Within HSE06 on r2SCAN+rVV10 geometries, layered hexagonal (held flat) GaN with Lu on 41.7% of the cation sites (stress-free, one quasi-random Ga28Lu20N48 cell) (remark: not checked against measurements) is found to have an E_VBM − E_VBM(wurtzite), aligned at the anions of 0.88 eV and a CBM relative to wurtzite CBM (aligned at the anions) of -0.05 eV.
layered hexagonal (held flat) AlN with Sc on 25% of the cation sites, with the dopants filling whole columns along c (stress-free, Al36Sc12N48 cell) was studied in HSE06 on r2SCAN+rVV10 geometries (remark: not checked against measurements), where its E_VBM − E_VBM(wurtzite), aligned at the anions equals 1.42 eV and its CBM relative to wurtzite CBM (aligned at the anions) equals -0.69 eV.
Within HSE06 on r2SCAN+rVV10 geometries, cubic rocksalt (B1) GaN with zinc and hafnium substituting 4.17% and 4.17% of the cations, respectively (stress-free, one quasi-random Ga44Zn2Hf2N48 cell) (remark: not checked against measurements) is found to have an E_VBM − E_VBM(wurtzite), aligned at the anions of 0.20 eV and a CBM relative to wurtzite CBM (aligned at the anions) of -1.07 eV.
cubic rocksalt (B1) AlN with magnesium and zirconium substituting 12.5% and 12.5% of the cations, respectively (stress-free, one quasi-random Al36Mg6Zr6N48 cell) was studied in HSE06 on r2SCAN+rVV10 geometries (remark: not checked against measurements), where its E_VBM − E_VBM(wurtzite), aligned at the anions equals 0.00 eV and its CBM relative to wurtzite CBM (aligned at the anions) equals -0.23 eV.
Within HSE06 on r2SCAN+rVV10 geometries, co-substituted layered hexagonal Al₀.₆₇Sc₀.₃₃N (no buckling allowed) with Ca at a cation fraction of 8.33% and O at an anion fraction of 8.33% (stress-free, one quasi-random Al28Sc16Ca4N44O4 cell) (remark: not checked against measurements) is found to have an E_VBM − E_VBM(wurtzite), aligned at the anions of 1.01 eV and a CBM relative to wurtzite CBM (aligned at the anions) of -0.59 eV.
Within HSE06 on r2SCAN+rVV10 geometries, rock salt Al0.75Sc0.25N with Lu on 8.33% of the cation sites (stress-free, one quasi-random Al32Sc12Lu4N48 cell) (remark: not checked against measurements) is found to have an E_VBM − E_VBM(wurtzite), aligned at the anions of 1.20 eV and a CBM relative to wurtzite CBM (aligned at the anions) of -1.09 eV.
Within HSE06 on r2SCAN+rVV10 geometries, AlN, layered hexagonal, buckling suppressed by constraint, B dopant on 25% of cation sites (stress-free, one quasi-random Al36B12N48 cell) (remark: not checked against measurements) is found to have an E_VBM − E_VBM(wurtzite), aligned at the anions of 0.50 eV and a CBM relative to wurtzite CBM (aligned at the anions) of -0.26 eV.
Within HSE06 on r2SCAN+rVV10 geometries, zinc blende GaN doped with 16.7% Lu on the cation sites (stress-free, one quasi-random Ga40Lu8N48 cell) (remark: not checked against measurements) is found to have an E_VBM − E_VBM(wurtzite), aligned at the anions of -0.09 eV and a CBM relative to wurtzite CBM (aligned at the anions) of -0.15 eV.
rock salt AlN with In on 8.33% of the cation sites (stress-free, one quasi-random Al44In4N48 cell) was studied in HSE06 on r2SCAN+rVV10 geometries (remark: not checked against measurements), where its E_VBM − E_VBM(wurtzite), aligned at the anions equals 0.83 eV and its CBM relative to wurtzite CBM (aligned at the anions) equals 1.40 eV.
zinc blende Zn0.67Mg0.33O with Ti on 2.08% of the cation sites and compensating vacancies on 2.08% of the cation sites (stress-free, one quasi-random Zn30Mg16TiO48 cell) was studied in HSE06 on r2SCAN+rVV10 geometries (remark: not checked against measurements), where its E_VBM − E_VBM(wurtzite), aligned at the anions equals 0.03 eV and its CBM relative to wurtzite CBM (aligned at the anions) equals -0.15 eV.
Within HSE06 on r2SCAN+rVV10 geometries, layered hexagonal (held flat) Al0.75Sc0.25N with compensating vacancies on 4.17% of the cation sites and compensating vacancies on 4.17% of the N sites (stress-free, one quasi-random Al34Sc12N46 cell) (remark: not checked against measurements) is found to have an E_VBM − E_VBM(wurtzite), aligned at the anions of 0.31 eV and a CBM relative to wurtzite CBM (aligned at the anions) of -0.23 eV.
Within HSE06 on r2SCAN+rVV10 geometries, rs-GaN with 4.17 cation% Gd (stress-free, one quasi-random Ga46Gd2N48 cell) (remark: not checked against measurements; 4f levels left out) is found to have an E_VBM − E_VBM(wurtzite), aligned at the anions of 0.28 eV and a CBM relative to wurtzite CBM (aligned at the anions) of -1.23 eV.
Within HSE06 on r2SCAN+rVV10 geometries, cation-deficient rocksalt AlN with 18.8% Zr and 6.25% compensating vacancies on the cation sublattice (stress-free, one quasi-random Al36Zr9N48 cell) (remark: not checked against measurements) is found to have an E_VBM − E_VBM(wurtzite), aligned at the anions of -0.02 eV and a CBM relative to wurtzite CBM (aligned at the anions) of -0.77 eV.
Within HSE06 on r2SCAN+rVV10 geometries, layered hexagonal (held flat) GaN with Ca on 25% of the cation sites and Ti on 25% of the cation sites (stress-free, one quasi-random Ga24Ca12Ti12N48 cell) (remark: not checked against measurements) is found to have an E_VBM − E_VBM(wurtzite), aligned at the anions of 0.29 eV and a CBM relative to wurtzite CBM (aligned at the anions) of -0.46 eV.
Within HSE06 on r2SCAN+rVV10 geometries, zinc blende Al0.67Sc0.33N with Ti on 12.5% of the cation sites and compensating vacancies on 4.17% of the cation sites (stress-free, one quasi-random Al24Sc16Ti6N48 cell) (remark: not checked against measurements) is found to have an E_VBM − E_VBM(wurtzite), aligned at the anions of 0.21 eV and a CBM relative to wurtzite CBM (aligned at the anions) of -0.72 eV.
Within HSE06 on r2SCAN+rVV10 geometries, Al₀.₇₅Sc₀.₂₅N, layered hexagonal, buckling suppressed by constraint, In dopant on 4.17% of cation sites (stress-free, one quasi-random Al34Sc12In2N48 cell) (remark: not checked against measurements) is found to have an E_VBM − E_VBM(wurtzite), aligned at the anions of 1.25 eV and a CBM relative to wurtzite CBM (aligned at the anions) of -0.36 eV.
Within HSE06 on r2SCAN+rVV10 geometries, ZnO constrained to the flat-layered hexagonal structure with Mg (50% of total cations) progressively filling consecutive cation layers stacked along [0001] (stress-free, Zn24Mg24O48 cell) (remark: not checked against measurements) is found to have an E_VBM − E_VBM(wurtzite), aligned at the anions of -0.10 eV and a CBM relative to wurtzite CBM (aligned at the anions) of 0.20 eV.
rs-Al₀.₇₅Sc₀.₂₅N with 12.5 cation% Lu (stress-free, one quasi-random Al30Sc12Lu6N48 cell) was studied in HSE06 on r2SCAN+rVV10 geometries (remark: not checked against measurements), where its E_VBM − E_VBM(wurtzite), aligned at the anions equals 1.24 eV and its CBM relative to wurtzite CBM (aligned at the anions) equals -1.20 eV.
Within HSE06 on r2SCAN+rVV10 geometries, layered hexagonal (held flat) AlN with Ca on 4.17% of the cation sites and V on 2.08% of the cation sites (stress-free, one quasi-random Al45Ca2VN48 cell) (remark: not checked against measurements) is found to have an E_VBM − E_VBM(wurtzite), aligned at the anions of 0.70 eV and a CBM relative to wurtzite CBM (aligned at the anions) of -0.14 eV.
cubic rocksalt (B1) GaN with zinc and hafnium substituting 25% and 25% of the cations, respectively (stress-free, one quasi-random Ga24Zn12Hf12N48 cell) was studied in HSE06 on r2SCAN+rVV10 geometries (remark: not checked against measurements), where its E_VBM − E_VBM(wurtzite), aligned at the anions equals -0.09 eV and its CBM relative to wurtzite CBM (aligned at the anions) equals 0.15 eV.
Na+Al co-substituted ZnO in the zinc blende structure (cation site fractions: Na 16.7%, Al 16.7%) (stress-free, one quasi-random Zn32Na8Al8O48 cell) was studied in HSE06 on r2SCAN+rVV10 geometries (remark: not checked against measurements), where its E_VBM − E_VBM(wurtzite), aligned at the anions equals -0.43 eV and its CBM relative to wurtzite CBM (aligned at the anions) equals -0.05 eV.
Within HSE06 on r2SCAN+rVV10 geometries, rs-Al₀.₆₇Sc₀.₃₃N with 12.5 cation% B (stress-free, one quasi-random Al26Sc16B6N48 cell) (remark: not checked against measurements) is found to have an E_VBM − E_VBM(wurtzite), aligned at the anions of 0.30 eV and a CBM relative to wurtzite CBM (aligned at the anions) of -0.19 eV.
GaN, layered hexagonal, buckling suppressed by constraint, B dopant on 20.8% of cation sites (stress-free, one quasi-random Ga38B10N48 cell) was studied in HSE06 on r2SCAN+rVV10 geometries (remark: not checked against measurements), where its E_VBM − E_VBM(wurtzite), aligned at the anions equals 0.02 eV and its CBM relative to wurtzite CBM (aligned at the anions) equals -0.53 eV.
Within HSE06 on r2SCAN+rVV10 geometries, rs-ZnO with 4.17 cation% Cd (stress-free, one quasi-random Zn46Cd2O48 cell) (remark: not checked against measurements) is found to have an E_VBM − E_VBM(wurtzite), aligned at the anions of 0.15 eV and a CBM relative to wurtzite CBM (aligned at the anions) of 0.21 eV.
Within HSE06 on r2SCAN+rVV10 geometries, layered hexagonal (held flat) AlN with Yb on 16.7% of the cation sites (stress-free, one quasi-random Al40Yb8N48 cell) (remark: not checked against measurements; 4f levels left out) is found to have an E_VBM − E_VBM(wurtzite), aligned at the anions of 1.31 eV and a CBM relative to wurtzite CBM (aligned at the anions) of -0.02 eV.
Within HSE06 on r2SCAN+rVV10 geometries, rs-AlN with 8.33 cation% La (stress-free, one quasi-random Al44La4N48 cell) (remark: not checked against measurements) is found to have an E_VBM − E_VBM(wurtzite), aligned at the anions of 0.63 eV and a CBM relative to wurtzite CBM (aligned at the anions) of -0.51 eV.
Ca+Ta co-substituted GaN in the zinc blende structure (cation site fractions: Ca 8.33%, Ta 4.17%) (stress-free, one quasi-random Ga42Ca4Ta2N48 cell) was studied in HSE06 on r2SCAN+rVV10 geometries (remark: not checked against measurements), where its E_VBM − E_VBM(wurtzite), aligned at the anions equals 0.33 eV and its CBM relative to wurtzite CBM (aligned at the anions) equals -0.22 eV.
rs-AlN with 33.3 cation% Dy (stress-free, one quasi-random Al32Dy16N48 cell) was studied in HSE06 on r2SCAN+rVV10 geometries (remark: not checked against measurements; 4f levels left out), where its E_VBM − E_VBM(wurtzite), aligned at the anions equals 0.66 eV and its CBM relative to wurtzite CBM (aligned at the anions) equals -0.52 eV.
Zn-Ti co-doped h-BN-like AlN (4.17% Zn, 4.17% Ti of cation sites), constrained to be planar (stress-free, one quasi-random Al44Zn2Ti2N48 cell) was studied in HSE06 on r2SCAN+rVV10 geometries (remark: not checked against measurements), where its E_VBM − E_VBM(wurtzite), aligned at the anions equals 0.87 eV and its CBM relative to wurtzite CBM (aligned at the anions) equals -0.24 eV.
Within HSE06 on r2SCAN+rVV10 geometries, zinc-blende AlN doped with 12.5% Be on the cation sublattice and compensated by 4.17% vacancies on the N sublattice (stress-free, one quasi-random Al42Be6N46 cell) (remark: not checked against measurements) is found to have an E_VBM − E_VBM(wurtzite), aligned at the anions of -0.11 eV and a CBM relative to wurtzite CBM (aligned at the anions) of -0.42 eV.
cation-deficient rocksalt Al₀.₆₇Sc₀.₃₃N with 18.8% Hf and 6.25% compensating vacancies on the cation sublattice (stress-free, one quasi-random Al20Sc16Hf9N48 cell) was studied in HSE06 on r2SCAN+rVV10 geometries (remark: not checked against measurements), where its E_VBM − E_VBM(wurtzite), aligned at the anions equals 0.03 eV and its CBM relative to wurtzite CBM (aligned at the anions) equals -1.33 eV.
Al₀.₇₅Sc₀.₂₅N, layered hexagonal, buckling suppressed by constraint, Gd dopant on 2.08% of cation sites (stress-free, one quasi-random Al35Sc12GdN48 cell) was studied in HSE06 on r2SCAN+rVV10 geometries (remark: not checked against measurements; 4f levels left out), where its E_VBM − E_VBM(wurtzite), aligned at the anions equals 1.34 eV and its CBM relative to wurtzite CBM (aligned at the anions) equals -0.43 eV.